First-principles data

Q: What does ωB97M-V//r²SCAN+rVV10 give for HCOOH adsorbate on a bare m-HfO2(001) slab (coverage 0.95 per nm², reacted: split into CHO2 (on Hf) and H (on O), 1 O-H bond opened) (remark: the surface is metastable, as it has a lower form; other products may be lower)?
A: The reactive adsorption energy from the gas (negative if exothermic) is -3.51 eV.